DFT results

PBE+D3(BJ) gives In4TeSe2S (P3m1, #156) a bulk modulus of 25 GPa.